First-principles data

Calculations on electron transport in M'-yttrium orthotantalate with HSE06 with spin–orbit coupling yield a maximum PF/τ at 300 K of 11 ×10¹⁰ W/(m K² s), a maximum PF/τ at 600 K of 23 ×10¹⁰ W/(m K² s) and a maximum PF/τ at 900 K of 30 ×10¹⁰ W/(m K² s).
Calculations on AgGeO5As (space group C2/c, #15) (at 300 K) with DFT (r2SCAN) yield a phonon frequency below which 50% of the heat is carried for a grain size of 100 nm of 89 cm⁻¹ and a phonon frequency below which 90% of the heat is carried for a grain size of 100 nm of 330 cm⁻¹.
With r2SCAN+rVV10, we obtain for NbCuK2S4 (space group Fddd, #70) (at 300 K) a phonon thermal conductivity (κ_ph) of 0.91 W/(m·K), a monoisotopic lattice thermal conductivity of 0.92 W/(m·K), a lattice thermal conductivity at a crystallite size of 100 nm of 0.81 W/(m·K), a phonon thermal diffusivity D_ph of 0.61 mm²/s, a volumetric heat capacity at constant volume of 1.48 MJ/(m³ K) and a heat-capacity-weighted anharmonic phonon linewidth as a percentage of frequency of 5.0.
With DFT (r2SCAN), we obtain for Ag2CuPS4 (space group I-4) a strongest infrared line wavenumber of 479 cm⁻¹, a maximum IR mode intensity of 1265 km/mol, a total intensity of the IR-active modes of 2229 km/mol and a largest ω_LO among the polar modes of 507 cm⁻¹.
With DFT (r2SCAN), we obtain for Ag6SiF12 (space group R-3, #148) a ⟨ω_ph⟩ of 225 cm⁻¹, a Debye temperature from the mean phonon frequency of 431 K, a widest phononic band gap of 175 cm⁻¹, a vibrational energy at 0 K of 41.8 meV/atom and a specific heat c_v at 298 K of 0.459 kJ/(kg K).
With DFT (r2SCAN), we obtain for Cu2(CH4N2S)(CN)2 (space group P21) a maximum phonon frequency of 3615 cm⁻¹, a ⟨ω_ph⟩ of 852 cm⁻¹, a Debye temperature from the mean phonon frequency of 1635 K, a widest phononic band gap of 1320 cm⁻¹, a vibrational energy at 0 K of 158.5 meV/atom and a specific heat c_v at 298 K of 0.809 kJ/(kg K).
With r2SCAN+rVV10, we obtain for Sn4RbS8 (space group C2/m, #12) (at 600 K) a median v_g (heat carriers, highest-κ direction) of 2.1 km/s and a median relaxation time τ of the heat carriers in the direction of maximum thermal conductivity of 2.2 ps.
With DFT (r2SCAN), we obtain for Ca3P4 (space group Fdd2, #43) (remark: signs depend on the cell's orientation) an electrooptic constant r51 of -1.91 pm/V, an electrooptic constant r33 of -1.85 pm/V, an electrooptic constant r13 of -1.29 pm/V, an electrooptic constant r23 of 1.26 pm/V and an electrooptic constant r42 of 0.36 pm/V.
With DFT (r2SCAN), we obtain for Tb3WO6(BO3) (space group P63) (at 300 K) a phonon thermal conductivity (κ_ph) of 2.9 W/(m·K), a monoisotopic lattice thermal conductivity of 3.0 W/(m·K), a lattice thermal conductivity at a crystallite size of 100 nm of 2.2 W/(m·K), a phonon thermal diffusivity D_ph of 1.2 mm²/s, a volumetric heat capacity at constant volume of 2.52 MJ/(m³ K) and a heat-capacity-weighted anharmonic phonon linewidth as a percentage of frequency of 2.5.
Calculations on electron transport in NbCu3Se3S (space group R3m, #160) with HSE06 with spin–orbit coupling yield a Seebeck coefficient at 600 K and a carrier concentration of 1e+18 cm⁻³ of -694 μV/K, a Seebeck coefficient at 600 K and a carrier concentration of 1e+19 cm⁻³ of -496 μV/K, a Seebeck coefficient at 600 K and a carrier concentration of 1e+20 cm⁻³ of -300 μV/K and a Seebeck coefficient at 600 K and a carrier concentration of 1e+21 cm⁻³ of -119 μV/K.
With r2SCAN+U, we obtain for NiVB2O6 (space group P-1, #2) a u_rms(Ni) along a at 298 K of 0.061 angstrom, a root mean square displacement (RMSD) of Ni along the crystallographic b axis at 298 K of 0.063 angstrom, an rms displacement of Ni along c at 298 K of 0.065 angstrom, a u_rms(V) along a at 298 K of 0.055 angstrom, a root mean square displacement (RMSD) of V along the crystallographic b axis at 298 K of 0.057 angstrom and an rms displacement of V along c at 298 K of 0.058 angstrom.
Calculations on hole transport in WIn2O6 (space group P42/mnm, #136) with r2SCAN with spin–orbit coupling yield a Seebeck coefficient at 300 K and a carrier concentration of 1e+18 cm⁻³ of 583 μV/K, a Seebeck coefficient at 300 K and a carrier concentration of 1e+19 cm⁻³ of 386 μV/K, a Seebeck coefficient at 300 K and a carrier concentration of 1e+20 cm⁻³ of 198 μV/K and a Seebeck coefficient at 300 K and a carrier concentration of 1e+21 cm⁻³ of 60 μV/K.
Calculations on YAgMgF6 (space group P42nm) with DFT (r2SCAN) yield an electronic part of the relative permittivity (ε_el) of 2.26, an ε_ionic of 4.44, an optical index n of 1.50, a refractive index anisotropy (Δn) of 0.035, a normal-incidence reflectivity from ε_∞ of 0.040 and an electronic dipole polarizability of 9.27 Å³ per formula unit.
Calculations on electron transport in Ga2Cu2Se3S (space group C2, #5) with HSE06 with spin–orbit coupling yield a Seebeck coefficient at 900 K and a carrier concentration of 1e+18 cm⁻³ of -389 μV/K, a Seebeck coefficient at 900 K and a carrier concentration of 1e+19 cm⁻³ of -202 μV/K and a Seebeck coefficient at 900 K and a carrier concentration of 1e+20 cm⁻³ of -74 μV/K.
With DFT (r2SCAN), we obtain for Be2TeSe (space group P-4m2, #115) a cell volume per atom of 19.9 Å^3/atom.
With DFT (r2SCAN), we obtain for MgS (space group R3m) (remark: signs depend on the cell's orientation) a piezoelectric tensor component e15 of 0.18 C m⁻², a piezoelectric tensor component e22 of 0.13 C m⁻², a piezoelectric tensor component e31 of 0.21 C m⁻² and a piezoelectric tensor component e33 of -0.47 C m⁻².